DFT results

With HSE06, we obtain for Li on Ga's site in Ga7AlAs8 (F-43m) (an ordered alloy, on the 24g site with 4 As neighbours at a mean 2.46 Å) a dNN(Li–As) at q = -1 of 2.40 Å and a Li off-site displacement, q = -1 of 0.08 Å.